Computed values

Formula & Space group & Case & Method & Magnetic moment of Zn [μB] & Relaxation volume [Å³] & Shortest Zn-Al distance [Å] & Shortest Zn-V distance [Å] \\
\hline
vanadium aluminium carbide & No. 194 & interstitial Zn (Zn$_{\mathrm{i}}$) & DFT (r2SCAN) & 0 & 13.4 & 2.19 & 2.69 \\